Calculated properties

Compound; Case; Theory; Remark; Result
a free-standing (-101) film of 8 cation layers cut from monoclinic (P21/c) HfO2; with 1 HF taken up on each face per 35 Å² cell; HSE06 on r²SCAN+rVV10 geometries; "this method missed its lab check; sensitive to the arrangement of H; the k-mesh can miss a band edge"; ionisation energy (from the bulk band edge, mean of both faces) 8.46 eV
m-Hf₀.₅Zr₀.₅O₂ (100) slab in vacuum (P21/c, 6 cation layers); alternating Hf and Zr planes, 1 × (2 N substituted for 3 O) per 27 Å² cell on each surface; one-shot HSE06 on r²SCAN+rVV10 orbitals and geometries; "not checked against measurements; the k-mesh can miss a band edge"; "ionisation energy (mean of both faces) 6.22 eV; electron affinity (mean of both faces) 2.37 eV; calculated band gap (counting any surface states) 3.85 eV"
vacuum-separated ZrO₂ (110) slab containing 8 cation planes and constructed from the non-centrosymmetric orthorhombic structure (space group Pca2_1); peroxide-type oxygen adsorption on both sides, 1 O per side per 37 Å² cell, polar c-axis; HSE06 on r²SCAN+rVV10 geometries; "not checked against measurements; the k-mesh can miss a band edge"; "ionisation energy (mean of both faces) 6.94 eV; electron affinity (mean of both faces) 2.05 eV; calculated band gap (counting any surface states) 4.89 eV"